First-principles data

Task: estimate the r2SCAN on HSE06 geometries result for Mg on Si's site next to Sc on Si's site in 4H-SiC (space group P63mc) (4H polytype, charge 0, spin 3/2, on the hexagonal site of Si and the quasi-cubic site of Si, about Cs symmetry, nucleus: Si with 4 C at 1.85 to 1.89 Å, 3.49 Å from the atom with the most spin, mean of 2 alike) (remark: the ground state is unsure; the isotropic part lacks core polarization).
Answer: ²⁹Si Fermi contact term 7.68 MHz and ²⁹Si dipolar hyperfine coupling T (A∥ = a_iso + 2T) -0.49 MHz

Q: What does PBEsol on HSE06 geometries give for a defect pair of a Si-on-N antisite and a Hf atom occupying a Si lattice site in β-silicon nitride (charge -2, spin 1/2, on the N site with 3 Si at a mean 1.74 Å, about C1 symmetry, nucleus: Si with 4 N at 1.70 to 1.75 Å, 5.11 Å from the atom with the most spin) (remark: the isotropic part lacks core polarization)?
A: The ²⁹Si Fermi contact term is -7.75 MHz and the ²⁹Si dipolar hyperfine coupling T (A∥ = a_iso + 2T) is -1.11 MHz.

Task: estimate the HSE06 result for a defect pair of the Cr interstitial and substitutional Au in c-silicon (charge -1, spin 2, about Cs symmetry, nucleus: Si with 3 Si at 2.34 to 2.36 Å, 1 Au at 2.48 Å and 1 Cr at 2.68 Å, 2.68 Å from the atom with the most spin, mean of 2 alike) (remark: sensitive to the k-mesh; the isotropic part lacks core polarization).
Answer: ²⁹Si Fermi contact term 33.7 MHz and ²⁹Si dipolar hyperfine coupling T (A∥ = a_iso + 2T) 3.94 MHz